Computed values

crystal; space group; case; method; remark; result
PH4I; P4/nmm, no. 129; Sn on the P site (Sn_P), on 1 of 8 sublattice sites; PBEsol+SOC; doubtful; "total magnetic moment per cell 0.489 μ_B; maximum atom-resolved spin moment 0.032 μ_B"
Rb2ScInCl6; R-3; neutral H interstitial, 30-atom cell; r2SCAN meta-GGA; -; total magnetic moment per cell 1 μ_B
Ba3SrNb2O9; P-3m1, no. 164; Re on the Nb site (Re_Nb), 16.7% Re-doped; r2SCAN meta-GGA; -; total magnetic moment per cell 2 μ_B
RbNiInCl6; P312, no. 149; neutral interstitial Cl (Cl_i), 27 atoms per supercell; r2SCAN meta-GGA; doubtful; "total magnetic moment per cell 5 μ_B; maximum atom-resolved spin moment 1.583 μ_B"